{"compound": "reaction Al(SiCl3)Cl2(g) + e⁻ → AlCl2⁺(g) + SiCl3(g) + 2e⁻", "method": "B2GP-PLYP-D3(BJ)//ωB97X-D3(BJ)", "remark": "not checked against measurements", "thermochemical threshold energy at 0 K [eV]": 10.80}
{"compound": "a-InZnO (In:Zn = 1:3)", "system": "O atom (neighbours Zn at 2.00 Å (which has 5 O), Zn at 2.03 Å (4 O), Zn at 2.03 Å (5 O), In at 2.11 Å (5 O); 2.57 Å from the defect) at interstitial H (charge 0; as H on metal; nearest metals Zn at 1.7 Å, Zn at 2.1 Å, Zn at 2.5 Å, Zn at 2.8 Å and Zn at 3.1 Å)", "method": "HSE06 on r²SCAN geometries", "remark": "a learned potential made the glass; the structure isn't a minimum in HSE06; this form is never the stable one in HSE06", "isotropic ¹⁷O hyperfine coupling [MHz]": -26.2, "principal ¹⁷O hyperfine value (smallest in size) [MHz]": -8.5, "principal ¹⁷O hyperfine value (middle in size) [MHz]": -8.5, "principal ¹⁷O hyperfine value (largest in size) [MHz]": -61.7}
{"compound": "clean Ir(111)", "system": "C atom (bonded to 2 H, C and Al, and to Ir of the surface) of intact adsorbed AlEt3, coverage 0.98 × 10¹⁴ cm⁻²", "method": "PBEsol ΔSCF on r²SCAN+rVV10 geometries", "remark": "not checked against measurements; partly dissociated, with a bond stretched by over 18%", "core-level C 1s binding-energy shift (relative to C bonded to 2 H, C and Al in gaseous AlEt3, after adding the adsorbate-free surface's work function) [eV]": 0.26}
{"compound": "formation of Al(CH3CH(CH2)CH3)2* and (Cp)* from Al(CH3CH(CH2)CH3)2(Cp)* on Al3Sc(111) terminated by both Al and Sc atoms", "method": "r²SCAN+rVV10//rev-vdW-DF2", "remark": "this method puts whole depositions too far uphill", "reaction energy (each species adsorbed separately) [eV]": -1.20}